First-principles data

Within GGA-PBE, Zn6SSe4Te in P3m1 (remark: without LO-TO splitting) is found to have a maximum zone-center phonon frequency (no LO-TO splitting) of 300 1/cm. Within PET-MAD-S 1.6 (machine-learned potential), Sc₂Hf₂Al₃ in P6/mmm (remark: without LO-TO splitting) is found to have a maximum zone-center phonon frequency (no LO-TO splitting) of 394 1/cm. CdZnSe2 in P63mc (-1.5% biaxial strain in the (0001) plane) was studied in Stillinger-Weber (force field) (remark: without LO-TO splitting), where its maximum zone-center phonon frequency (no LO-TO splitting) equals 323 1/cm. Within GGA-PBEsol, MgCdTe2 in P3m1 (remark: without LO-TO splitting) is found to have a maximum zone-center phonon frequency (no LO-TO splitting) of 245 1/cm.